Simulation summary

rigid-ion Morse (force field) run on ZnMg2O3 [P-3m1], +1.6% uniaxial strain along [0001] finished: ΔE vs. the undeformed cell = 2.064 meV per atom, uniaxial stress σ (positive in tension) = 4.446 GPa
PET-OMat-S (machine-learned potential) run on LuCsC2O6 [C2/c], +2% uniaxial strain along [100] finished: ΔE vs. the undeformed cell = 0.615 meV per atom, uniaxial stress σ (positive in tension) = 0.615 GPa
GFN1-xTB (tight binding) run on SiGe [Pmma], +2.4% biaxial strain in the (100) plane finished: ΔE vs. the undeformed cell = 12.11 meV per atom, average in-plane stress (tensile positive) = 3.366 GPa
PET-OMat-S (machine-learned potential) run on AlCo2CuO4 [C2/m], +2% biaxial strain in the (001) plane finished: ΔE vs. the undeformed cell = 8.671 meV per atom, average in-plane stress (tensile positive) = 6.683 GPa
r²SCAN run on cubic perovskite PbCsF3, +2% biaxial strain in the (001) plane finished: ΔE vs. the undeformed cell = 5.221 meV per atom, average in-plane stress (tensile positive) = 2.099 GPa
PET-OMAD-S (machine-learned potential) run on GeSb2Te4 [R-3m], +1% biaxial strain in the (10-10) plane finished: ΔE vs. the undeformed cell = 0.753 meV per atom, average in-plane stress (tensile positive) = 0.445 GPa
rigid-ion Morse (force field) run on Ti3SrBa2O9 [P4mm], +1.5% biaxial strain in the (100) plane (remark: doubtful) finished: ΔE vs. the undeformed cell = 3.686 meV per atom, average in-plane stress (tensile positive) = 3.061 GPa
Vashishta (force field) run on ideal beta-cristobalite SiO2, +2.4% uniaxial strain along [111] finished: ΔE vs. the undeformed cell = 2.295 meV per atom, uniaxial stress σ (positive in tension) = 1.755 GPa